According to ωB97M-V/SMD//B3LYP-D4 with 12 explicit outer waters, the aqueous half-reaction [Fe(CH3N5)(OH)(H2O)4]²⁺ + e⁻ ⇌ [Fe(CH2N5)(H2O)5]⁺ (ligand, in any protonation state: 5-aminotetrazolate) (remark: the method's mean absolute error on like measurements is 0.19 V) has an E°_red (vs. SHE) of 0.87 V.